formula	symmetry	system	functional	remark	result
TaCu5	P-62m	-	PBEsol	doubtful: two programs disagree under PBEsol	refractive index at 193 nm 1.149
Sb4S2Se3Te	#6	-	r2SCAN+D3(BJ)	doubtful	refractive index at 193 nm 0.952
Ti4Rh4Bi3As	P-43m	-	PBEsol	doubtful: two programs disagree under PBEsol	refractive index at 193 nm 1.349
K2PdF3Cl	Amm2	-	HSE06	doubtful: two programs disagree under PBEsol	refractive index at 193 nm 2.045
Au3Sn	#139	-	PBEsol	doubtful: two programs disagree under PBEsol	refractive index at 193 nm 1.126
HgPbSe	#129	-	r2SCAN	-	refractive index at 193 nm 0.635; extinction coefficient at 193 nm 1.483
KAuSe2O8	P-1	-	PBEsol	-	refractive index at 193 nm 2.089; extinction coefficient at 193 nm 0.342; long-wavelength refractive index (mean over directions) 1.747
PdIn2F5	P4/mmm	+1% biaxial strain in the (001) plane	PBEsol	-	refractive index at 193 nm 1.262; extinction coefficient at 193 nm 1.537
Ga4AlP5	I-4m2	at 6 GPa	mBJ	doubtful	refractive index at 193 nm 2.107
CdHfF6	#123	-1.5% equibiaxial strain in (001)	PBEsol	-	refractive index at 193 nm 1.623; extinction coefficient at 193 nm 0.207
Sr2HgGe	#123	P4/mmm configuration, 33% heteroatomic pairs	r2SCAN	-	refractive index at 193 nm 0.956
CsClF6	#148	-	r2SCAN	doubtful: two programs disagree under PBEsol	refractive index at 193 nm 2.100; extinction coefficient at 193 nm 0.015
AuAgCu6In4	#156	-	r2SCAN	doubtful: two programs disagree under PBEsol	refractive index at 193 nm 1.012
CaNiO2	P4/mmm	-	PBEsol	-	refractive index at 193 nm 1.740; extinction coefficient at 193 nm 0.818
RuCuAl3	#107	-	PBEsol	doubtful: two programs disagree under PBEsol	refractive index at 193 nm 1.398
Pt2Cu3Au3	#10	P2/m configuration, 67% heteroatomic pairs	r2SCAN	doubtful: two programs disagree under PBEsol	refractive index at 193 nm 1.455